PBEsol gives Al₂CoMoNi₂ in I4/mmm, #139 a mixing enthalpy with respect to P4/mmm MoNi₃Al₂ and P4/mmm MoCo₃Al₂ of 9.754 meV atom⁻¹, a ν_VRH of 0.317, an aggregate compressional wave velocity VP of 6.436 km/s, a polycrystalline transverse sound velocity of 3.332 km/s and a Debye temperature from elastic constants of 485.8 K.
r2SCAN+D4 gives Al₃AsPSb in P3m1, #156 a mean atomic volume of 23.9 Å³ per atom.